crystal  case  theory  remark  Zn 2p3/2 binding energy (referenced to the vacuum level of the adsorbate-free surface, calibrated to one measured line) [eV]
(0001) face of wurtzite-structure ZnO after hydroxylation, carrying 5.6 OH bridges per nm²  surface Zn atom (bonded to 4 O; 1.2 Å below the adsorbate-free surface's top heavy atom; one of 2 alike) beside the adsorbed product of the step O-H* + In(acac)3 → O-In(acac)2* + Hacac, surface coverage 0.92 nm⁻²  r2SCAN ΔSCF on r2SCAN+rVV10 geometries  its lab check passed, but had no case like this; the slab has an unscreened polarization field; the slab's own field lowers the top's lines by roughly 0.2 eV against the substrate's; its calibration, in a metal, may not carry over; the product may have lower forms  1024.37